monoclinic ordered Sc0.125Al0.875N [Cm, #8]; PBEsol (remark: doubtful); orientationally averaged effective hole mass (harmonic average) 0.781 mₑ
orthorhombic CaSO4 [Cmcm, #63]; LDA+U (remark: doubtful); orientationally averaged effective hole mass (harmonic average) 2.442 mₑ
NaMg4LaSb4 [P2/m], on the lattice of NaMg4LaBi4; r2SCAN; orientationally averaged effective hole mass (harmonic average) 0.271 mₑ
monoclinic ordered Hg0.2Zn0.8S0.6Se0.4 [Cm, #8], biaxial ε_∥ = +1%, (0001) plane; PBEsol (remark: doubtful: the gap is so narrow that the bands may be inverted); orientationally averaged effective hole mass (harmonic average) 0.177 mₑ